DFT results

Formula	Space group	Case	Theory	Remark	Result
low-density a-InGaZnO₄ model with ρ = 5.53 g·cm⁻³	-	H atom (of a hydroxyl; nearest O at 0.968 and 2.88 Å; its O has Zn at 2.03 Å (which has 4 O), Zn at 2.05 Å (4 O), In at 2.47 Å (6 O)) at interstitial H (charge +1; as a hydroxyl; nearest metals Zn at 2.5 Å, Zn at 2.5 Å, In at 2.8 Å, Zn at 3.4 Å and In at 3.5 Å)	LAK on r2SCAN geometries	such values missed their lab check, which had only other elements; a learned potential made the glass	²H quadrupole coupling C_Q (eQV_zz/h) 0.303 MHz; EFG asymmetry parameter η 0.02
Re-for-S substitution in a freestanding 2H-phase MoS₂ monolayer	-	-	HSE	a hybrid suits the metal reservoir poorly; not checked against measurements	formation energy when neutral (from hcp Re and α-S) 5.84 eV
gaseous GaMe3(PH3)⁺	-	doublet, cation of: trimethyl(phosphine)gallium	ωB97X-D3(BJ)	-	zero-point energy 3.620 eV
ordered Ga₀.₁₂₅Al₀.₈₇₅N	Cm	Ru interstitial defect, ordered alloy	r2SCAN with HSE06 band edges	a lower state may be missing; an unsure finite-size correction; a charge may not be stable	zero-phonon line (ZPL) for hole capture at q = +1 3.42 eV; relaxation energy E_rel (hole capture, initial charge +1) 1.18 eV; mean phonon energy ħω for hole capture at q = +1 74 meV; lower bound on the HR factor for hole capture at charge +1 15.9; classical nonradiative hole-trapping barrier (defect charge +1 before capture) 1.07 eV; free-to-bound emission linewidth at 300 K (hole capture in charge state +1) 0.74 eV
formation of CH₃CH(CH₃)CH₃* and Ta(CH₃)₃Cl* from Ta(CH₃CH(CH₂)CH₃)(CH₃)₃Cl* and H* on the Al termination of Al₃Ta(110)	-	-	harmonic transition-state theory on rev-vdW-DF2	this method missed its lab check on barriers; a lower minimum lies just before the saddle	log10 of the forward rate coefficient in s⁻¹ per surface site at 200 °C, for unit coverages of the reactants 6.6; log10 of the forward rate coefficient in s⁻¹ per surface site at 300 °C, for unit coverages of the reactants 7.8; log10 of the forward rate coefficient in s⁻¹ per surface site at 400 °C, for unit coverages of the reactants 8.6
(2×2)-O/Ru(0001) (0.25 ML, hcp hollow)	-	surface Ru atom (bonded to O and 9 Ru, and to C of the adsorbate; 1.0 Å below the adsorbate-free surface's top heavy atom; one of 2 alike) beside intact adsorbed RuCpEt(CO)2, 0.99 nm⁻² coverage	r2SCAN on r2SCAN+rVV10 geometries	at best metastable, as a reacted form is lower	ground-state Bader charge of Ru 0.26 e; Q_Bader of Ru (final state, incl. core-hole charge) -0.05 e
H abstraction from adsorbed cyclopentadiene by the Rh(111) surface to form Cp(ads) and H(ads)	-	-	rev-vdW-DF2	-	TS C···H distance (bond cleavage) 1.48 Å; magnitude of the TS imaginary frequency with the slab atoms held fixed 851 cm⁻¹; transition-state net Bader charge of the adsorbate -0.07 e; zero-point energy correction to the forward activation energy -0.12 eV
the reaction TiCpCl3(g) + 5/2 [AlI3]2(g) + 15/2 H2(g) → Al3Ti(s) + AlCp(g) + AlCl3(g) + 15 HI(g)	-	-	optB88-vdW//rev-vdW-DF2	this method missed its lab check, putting depositions too far uphill	ΔEel for the reaction 18.15 eV; reaction free energy ΔG(T = 200 °C, pi = 1 bar for each gas) 13.26 eV; reaction free energy ΔG(T = 300 °C, pi = 1 bar for each gas) 12.37 eV; reaction free energy ΔG(T = 400 °C, pi = 1 bar for each gas) 11.50 eV
4H-SiC	P63mc	Cu on Si's site, 4H polytype, charge 0, spin 3/2, on the hexagonal site of Si, about C3v symmetry, nucleus: Si with 4 C at 1.86 to 1.89 Å, 3.09 Å from the atom with the most spin, mean of 6 alike	r2SCAN on HSE06 geometries	-	site spin magnetisation (Voronoi-cell integration) 0.011 electrons
an adlayer of atomic H on Ni/Si-terminated NiSi(010) (axes b < a < c)	-	1.16 nm² cell	r2SCAN+rVV10//rev-vdW-DF2	not checked against measurements; the surface itself rearranges; at best metastable in rev-vdW-DF2; may be far too high, as forms that rebuild the surface were set aside	mean energy of formation per adsorbate from H₂(g) at 20.8 per nm² -0.15 eV
reaction Ir(MeCp)(chd)* → Ir(cyclo[C(CH2)CHCHCHCH])(chd)* + H* on Ir(111) precovered with 5.0 O per nm²	-	1.61 nm² cell, chd: 1,3-cyclohexadiene	rev-vdW-DF2	-	TS C···H distance (bond cleavage) 1.48 Å; magnitude of the TS imaginary frequency with the slab atoms held fixed 837 cm⁻¹; transition-state net Bader charge of the adsorbate 0.40 e; zero-point energy correction to the forward activation energy -0.10 eV
amorphous In-Zn-O with In:Zn = 1:3	-	O atom (bonded to 4 Zn; 3.18 Å from the defect) at interstitial H (charge -1; as a hydroxyl; nearest metals In at 2.4 Å, Zn at 2.5 Å, Zn at 2.6 Å, Zn at 2.8 Å and Zn at 2.9 Å)	r²SCAN	such values missed their lab check; a learned potential made the glass; it may ionize in a larger cell; metals trap two of the electrons, and in HSE06 such forms are almost never as stable as charge +1; includes a lasting rearrangement of the glass	¹⁷O C_Q -2.14 MHz; EFG asymmetry parameter η 0.38
substrate-free HfO₂ film 5 cation layers thick, cut parallel to the (211) plane of the antipolar Pbca crystal	-	indexed using lattice parameters 10.0, 5.2 and 5.0 Å, applied biaxial strain of -1.5%, nothing adsorbed	one-shot HSE06 on r2SCAN+rVV10 orbitals and geometries	this method missed its lab check; the k-mesh can miss a band edge	ionization energy from the bulk VBM averaged over both surfaces 8.51 eV
polar orthorhombic (Pca21) ZrO2 with Te on 6.25% of the cation sites	-	stress-free, one quasi-random Zr30Te2O64 cell, uniform polarization reversal with oxygen crossing the cation planes, through Pbcm	DFT-LDA	not checked against measurements	ferroelectric switching energy barrier 145.3 meV per formula unit; relative energy of the reversed state (initial state = 0, dopants not redistributed) 0.0 meV per formula unit; ferroelectric polarization Ps along c, half of the total reversal 2P_s 69.4 μC cm⁻²
reaction MoCp(CO)2(NO)* + H* → Mo(CO)2(NO)* + CpH* on Mo(110) precovered with 11.4 H per nm²	-	slab cell with a surface area of 1.75 nm²	r2SCAN+rVV10//rev-vdW-DF2	the same calculation in rev-vdW-DF2 missed its lab check on clean surfaces' barriers; an adsorbed state may be short-lived; only an estimate, as no saddle converged	Ea relative to separately adsorbed reactants 5.67 eV
aqueous conversion of [Fe(C3H2O4)(H2O)4]⁺ (octahedral, sextet, ligand bound by 2 carboxyl O) to [Fe(C3H3O4)(OH)(H2O)3]⁺ (octahedral, sextet, ligand bound by 2 carboxyl O, protonated at carboxyl O)	-	balanced by liquid water; ligand, in any protonation state: malonate	PBE0-D3(BJ)/SMD//B3LYP-D4 with no outer waters	not checked against measurements	standard-state Gibbs free energy change (25 °C) 21.6 kJ mol⁻¹
gas-phase dissociative electron attachment e⁻ + AsH2(OSiMe3) → AsH2⁻ + OSiMe3	-	-	B2GP-PLYP-D3(BJ)//ωB97X-D3(BJ)	not checked against measurements	thermochemical threshold at 0 K 2.37 eV
conversion of adsorbed H₂O and adsorbed chlorine into adsorbed HCl and adsorbed OH on Ni(111)	-	-	optB88-vdW//rev-vdW-DF2	not checked against measurements	reaction energy for separately adsorbed reactants and products 1.18 eV
amorphous indium gallium zinc oxide with an atomic ratio of In:Ga:Zn = 3:2:1	-	In atom (with a share of the trapped electrons; neighbours O at 2.13, 2.21 and 2.46 Å; nearest metal Ga at 2.89 Å; 3.28 Å from the defect) at interstitial H (charge -1; as a hydroxyl; nearest metals Ga at 2.4 Å, Zn at 2.6 Å, In at 2.7 Å, Ga at 2.8 Å and In at 2.9 Å)	LAK ΔSCF on r2SCAN geometries	not checked against measurements; a learned potential made the glass; it may ionize in a larger cell; metals trap two of the electrons, and in HSE06 such forms are almost never as stable as charge +1; without the cell's charged background, about 0.2 eV higher per unit of positive charge	ΔEB(In 3d) with respect to the pristine-film In average -0.35 eV
amorphous SiO2 with 4.1 OH per nm²	-	reaction O-[C4H12NSi]* + HfCp2Cl2 → O-Hf(C5H5)2Cl* + [C4H12NSi]Cl (HfCp2Cl2 = dichlorobis(cyclopentadienyl)hafnium) at a full inhibitor layer of bis(dimethylamino)dimethylsilane (bound by SiMe2(NMe2)2 + H* → SiC4H12N* + C2H7N; 2.1 per nm²), less one molecule per cell,, 1.45 nm² cell	r2SCAN+rVV10	not checked against measurements; one patch of a glass that a learned potential made; the reference layer relaxed to a lower form; the slab has a lower form	reaction energy from the separated reactants to the adsorbed products 0.07 eV; overall reaction energy, separated reactants to separated products 0.24 eV
bare W(110)	-	HfI4 adsorbed on a full inhibitor layer of acetic acid (bound by AcOH → C2H3O2* + ½ H2; 7.4 per nm²), 1.48 nm² cell, gas at 10 Pa	transition-state theory on r2SCAN+rVV10	not checked against measurements; with estimated vibrations	log10 of the equilibrium site occupancy (fraction of sites) by the intact molecule at 250 °C, neglecting reactions -10.0
Y-substituted wurtzite AlN (16.7% cation-site substitution)	-	(0001) thin film, in-plane biaxial strain -2%, one Al₄₀Y₈N₄₈ quasirandom supercell, homogeneous ferroelectric switching along the path through the planar h-BN-like configuration	DFT-LDA	-	ferroelectric polarization Ps along c, half of the total reversal 2P_s 132.3 μC cm⁻²
gas-phase dissociative ionization e⁻ + AlMe(OMe) → Al(OMe) + CH3⁺ + 2 e⁻	-	-	r2SCAN-D4//ωB97X-D3(BJ)	not checked against measurements	thermochemical threshold at 0 K 11.63 eV
(201)/[010] symmetric tilt GB of rutile SnO₂	-	-	HSE	not checked against measurements; may depend on the cell's size	work of separation per unit area 1.30 J/m2
decomposition of chemisorbed or physisorbed AlH₂Cl to surface-bound AlH₂ and Cl on Al/Ni-terminated NiAl(110)	-	-	harmonic transition-state theory on RPBE//rev-vdW-DF2	no saddle was found on the path	log10(k1/s⁻¹), forward step, T = 200 °C 6.2; log10(k1/s⁻¹), forward step, T = 300 °C 7.6; log10(k1/s⁻¹), forward step, T = 400 °C 8.5; lg(k_rev/s⁻¹) at 300 °C, site-normalised, unit coverages 13.1; log₁₀ of the surface reaction probability per collision from the gas phase at 300 °C 0.0
gas-phase dissociative electron attachment e⁻ + Si(iBu)F2 → Si(iBu)F⁻ + F	-	-	PBE0-D3(BJ)//ωB97X-D3(BJ)	not checked against measurements	thermochemical threshold at 0 K 4.62 eV
gas-phase dissociative electron attachment e⁻ + BMe2(SMe) → BMe(SMe) + CH3⁻	-	-	ωB97M-V//ωB97X-D3(BJ)	not checked against measurements	thermochemical threshold at 0 K 4.34 eV
unsupported 6-cation-layer (001) slab cleaved from ferroelectric o-ZrO₂ (Pca21)	-	polarization axis c, 1×2 in-plane supercell with 2 OH⁻ bound to the positively poled face and 2 H⁺ to the negatively poled face, 1 Si replacing Zr per 53 Å² in the latter's outermost cation layer	one-shot HSE06 on r2SCAN+rVV10 orbitals and geometries	not checked against measurements	Si solution energy E_sol (α-cristobalite as source, monoclinic ZrO₂ as by-product) -0.666 eV per Si
Ti(HCl)(NH2)CpCl adsorbed on N/Ti-terminated TiN(100)	-	-	optB88-vdW//rev-vdW-DF2	the same calculation in rev-vdW-DF2 missed its lab check; close to its periodic image, so may depend on the cell's size; some starts fell apart, so it may be short-lived	ΔEf (vs. Ti(s), CH₄(g), HCl(g), NH₃(g), H₂(g)) 1.03 eV
HfF₂(OH) → HfF(OH) + F (gas phase)	-	-	PBE0-D3(BJ)//ωB97X-D3(BJ)	not checked against measurements	bond cleavage energy at 0 K 6.67 eV
cluster of 3 W atoms on adsorbate-free Si(100) in the p(2×2) buckled-dimer reconstruction	-	lowest-energy structure found, unreacted with the surface	rev-vdW-DF2	the same calculation in r2SCAN+rVV10 missed its lab check; an atom lies within the surface; may include a change of the surface itself; a cluster reacted with the surface in this method; the flat form isn't level	formation energy per metal atom (reference: bulk metal) 2.08 eV; cohesive energy per atom of the adsorbed cluster, including its bonding to the surface, vs. free atoms (positive = bound) 6.65 eV
aqueous acid attack by H₃O⁺ on cluster-modeled low-k organosilicate (Si(OSiH₃)₂(OH)-CH₃) with hydrolytic Si-C bond rupture	-	dissociative route in 1 M etchant with 3 extra explicit solvent waters	ωB97M-V/SMD//B3LYP-D4	this method missed its lab check; in ωB97M-V/SMD it lies below a neighboring minimum, so is no barrier from that side; probably too high, as the hydronium must stay beside the bond	Gibbs energy of the second transition state relative to the separated reactants (Si-C forms and H transfer, 25 °C) 182.9 kJ/mol